Crystal; Theory; Remark; Thermodynamic energy threshold E_thr at 0 K [eV]
gas-phase dissociative ionization e⁻ + SnMe2F → SnMeF⁺ + CH3 + 2 e⁻; ωB97M-V//ωB97X-D3(BJ); not checked against measurements; 9.99